First-principles data

Crystal & Symmetry & Method & Remark & ΔE$_{f}$ [eV per atom] \\
\hline
In$_{2}$AlF$_{6}$ & No. 12 & DFT-LDA & doubtful: it includes the strain energy of another functional's geometry & -2.85 \\
GeBi$_{2}$Se$_{4}$ & No. 166 & rVV10 & - & -0.34 \\
CaLa$_{2}$RhS$_{6}$ & No. 148 & DFT (r2SCAN) & - & -1.74 \\
NiCo$_{3}$Ru & No. 63 & DFT (PBEsol) & - & 0.10 \\
CaZnSbH & No. 166 & optB88-vdW & doubtful: it includes the strain energy of another functional's geometry & -0.59 \\
Hg$_{3}$Zn$_{4}$Te$_{7}$ & No. 8 & DFT (PBEsol) & - & -0.28 \\
Hf3VS4Se4 & Pm & DFT (r2SCAN) & doubtful: it includes the strain energy of another functional's geometry & -1.47 \\
TaW$_{3}$N$_{4}$ & No. 5 & DFT (r2SCAN) & - & -0.49 \\
Mo2WAl3O12 & C2/m & DFT (PBEsol) & - & -2.53 \\
Ta$_{2}$Nb$_{2}$Ir$_{5}$ & No. 71 & hybrid DFT (HSE06) & - & -0.70 \\
Pb$_{2}$Sn$_{4}$S$_{3}$Se$_{3}$ & No. 164 & hybrid DFT (HSE06) & doubtful: it includes the strain energy of another functional's geometry & -0.43 \\
TiTaSn & No. 139 & DFT (PBEsol) & - & -0.25 \\
Hf$_{4}$CN & No. 109 & hybrid DFT (HSE06) & doubtful: it includes the strain energy of another functional's geometry & -1.01 \\
Al$_{7}$P$_{4}$Sb$_{3}$ & No. 146 & vdW-DF2 & - & -0.60 \\
Fr$_{2}$NaAsBr$_{6}$ & No. 225 & GAM & doubtful: it includes the strain energy of another functional's geometry & -1.24 \\
VSn2TaSe8 & P2/m & rev-vdW-DF2 & - & -0.49 \\